## Ga5P3Se3 in Pm, Se-site S (2-fold site), 1 of 9 replaced
DFT-r2SCAN results
energy of substitution: -0.22 eV

## Cu3NiTe4 in P-43m, Te-site P, 1 of 16 replaced
DFT-PBEsol results
energy of substitution: 0.21 eV

## Ca2Cu4Si3P in P4mm, As substituting for P, 1 in 4
DFT-PBEsol results
energy of substitution: 0.36 eV

## Hf4FePt in P4/mcc, Fe-site Os, 1 of 4 replaced
DFT (LDA) results
remark: doubtful: it includes the strain energy of another functional's geometry
energy of substitution: -0.16 eV

## BeLa3AlS7 in P63, S-site Te (site 1 of 3), 1 of 28 replaced
r2SCAN+rVV10 results
energy of substitution: 1.87 eV

## La2Cu2P3 in P-1, P-site S (8-fold site), 1 of 12 replaced
DFT-r2SCAN results
energy of substitution: -0.84 eV

## ScHfRuNi in F-43m, Ru-site Au, 1 of 8 replaced
r2SCAN+rVV10 results
energy of substitution: 0.57 eV

## VSiSb in P4/nmm, vanadium-site Nb, 1 of 8 replaced
DFT-r2SCAN results
energy of substitution: -0.32 eV

## MnP-type tungsten phosphide in Pnma, W-site Cd, 1 of 16 replaced
r2SCAN+SOC results
energy of substitution: 2.37 eV

## Zr2RhPt3Si4 in P-4m2, Hf substituting for Zr, 1 in 8
DFT-r2SCAN results
energy of substitution: 0.42 eV

## chalcopyrite CdGeAs2 in I-42d, Au substituting for Ge, 1 in 8
PET-MAD-S 1.6 (machine-learned potential) results
energy of substitution: 1.46 eV

## Ti5Nb3C2N6 in Pm, Nb-site Sn (next to 1 C and 5 N), 1 of 6 replaced
PET-MAD-S 1.6 (machine-learned potential) results
energy of substitution: 4.65 eV